Simulation summary

We ran RPBE ΔSCF on r2SCAN+rVV10 geometries on a surface Co atom (bonded to 9 Co, and to Hf of the adsorbate; 0.2 Å below the adsorbate-free surface's top heavy atom) beside intact adsorbed HfCl4 on clean Co(0001) surface (adsorbate coverage of 1.19 per nm²) (remark: its lab check passed, but had no case like this; about the mean of a spin-split line) and found that its XPS chemical shift of Co 2p3/2 from the substrate component is 0.07 eV.